First-principles data

At the ωB97M-V//ωB97X-D3(BJ) level, the gas-phase dissociative ionization e⁻ + AlCl(OtBu) → AlCl + OtBu⁺ (rearranged) + 2 e⁻ (remark: not checked against measurements; unsure, as CCSD(T) disagrees) shows a thermochemical threshold energy at 0 K of 8.53 eV.
According to r2SCAN-D4//ωB97X-D3(BJ), the gas-phase dissociative ionization e⁻ + Si(NMe2)3(NEtMe) → Si(NMe2)3 + NEtMe⁺ (rearranged) + 2 e⁻ (remark: not checked against measurements) has a thermochemical threshold energy at 0 K of 9.16 eV.
According to r2SCAN-D4//ωB97X-D3(BJ), the gas-phase dissociative ionization e⁻ + InCl2(NHtBu) → InCl(NHtBu) + Cl⁺ + 2 e⁻ (remark: not checked against measurements) has a thermochemical threshold energy at 0 K of 16.78 eV.
According to r2SCAN-D4//ωB97X-D3(BJ), the polar dissociation of an isolated PtBr4 molecule to PtBr3⁺ and Br⁻ by electron impact (remark: not checked against measurements; a ground state's spin is unsure) has a thermochemical threshold energy at 0 K of 8.11 eV.
According to PBE0-D3(BJ)//ωB97X-D3(BJ), the CF3⁻ + Cl dissociation channel of electron attachment to an isolated CF3Cl molecule (remark: not checked against measurements) has a thermochemical threshold energy at 0 K of 2.12 eV.
According to CCSD(T)//ωB97X-D3(BJ), gas-phase negative ion formation via e⁻ + SnF2Cl2 → SnFCl2 + F⁻ (remark: not checked against measurements) has a thermochemical threshold energy at 0 K of 1.37 eV.
According to B2GP-PLYP-D3(BJ)//ωB97X-D3(BJ), gas-phase negative ion formation via e⁻ + CrF3 → CrF2 + F⁻ (remark: not checked against measurements) has a thermochemical threshold energy at 0 K of 1.18 eV.
According to B2GP-PLYP-D3(BJ)//ωB97X-D3(BJ), the gas-phase dissociative ionization e⁻ + CF2ICF2I → CF2ICFI⁺ + F + 2 e⁻ (parent molecule: tetrafluoro-1,2-diiodoethane) (remark: this method's mean absolute error is over its lab check's limit) has a thermochemical threshold energy at 0 K of 12.75 eV.
According to ωB97M-V//ωB97X-D3(BJ), gas-phase negative ion formation via e⁻ + WOBr → WBr + O⁻ (remark: not checked against measurements) has a thermochemical threshold energy at 0 K of 5.96 eV.
At the ωB97M-V//ωB97X-D3(BJ) level, the gas-phase dissociative ionization e⁻ + (CF3)2CHOH → CF3CH(O)CF3⁺ (rearranged) + H + 2 e⁻ (parent molecule: hexafluoroisopropanol) shows a thermochemical threshold energy at 0 K of 12.72 eV.
According to ωB97M-V//ωB97X-D3(BJ), the gas-phase electron-impact dissociative ionization RhH + e⁻ → Rh⁺ + H + 2e⁻ (remark: not checked against measurements; an atom's spin-orbit lowering may be too small) has a thermochemical threshold energy at 0 K of 10.09 eV.
According to r2SCAN-D4//ωB97X-D3(BJ), the gas-phase ion-pair formation e⁻ + InMe3(PH3) → InMe2(PH3)⁺ + CH3⁻ + e⁻ (remark: not checked against measurements) has a thermochemical threshold energy at 0 K of 7.92 eV.
According to r2SCAN-D4//ωB97X-D3(BJ), the gas-phase dissociative electron attachment e⁻ + TiF4(NHMe2) → TiF4⁻ + HNMe2 (remark: not checked against measurements) has a thermochemical threshold energy at 0 K of -0.18 eV.
According to ωB97M-V//ωB97X-D3(BJ), the gas-phase ion-pair formation e⁻ + AlCl2(hfac) → AlCl(hfac)⁺ + Cl⁻ + e⁻ (hfac: hexafluoroacetylacetonato) (remark: not checked against measurements) has a thermochemical threshold energy at 0 K of 8.23 eV.
At the PBE0-D3(BJ)//ωB97X-D3(BJ) level, the gas-phase EI fragmentation AsHI + e⁻ → [AsI]⁺ + H + 2e⁻ (remark: not checked against measurements) shows a thermochemical threshold energy at 0 K of 11.14 eV.
At the B2GP-PLYP-D3(BJ)//ωB97X-D3(BJ) level, the gas-phase dissociative electron attachment e⁻ + EtCHO → CH2CHO⁻ + CH3 (parent molecule: propanal) (remark: not checked against measurements) shows a thermochemical threshold energy at 0 K of 1.67 eV.